Computed values

At the GGA-PBEsol level, a (101)-oriented ScAlN2 surface (P4/nmm, #129) (11.5-Å-thick slab) shows an electron affinity χ of 2.89 eV. According to GGA-PBEsol, Ru_Rh in V7Rh (Im-3m, #229) (site fraction 1/4) has a mean density of states in a window of roughly ±0.4 eV centred on E_F of 1.231 states/eV per atom.